Calculated properties

ScVZn2 in P4/mmm, +2.4% shear strain between [100] and [001]
functional: DFT (PBEsol)
net magnetization: 0.39 μ_B/atom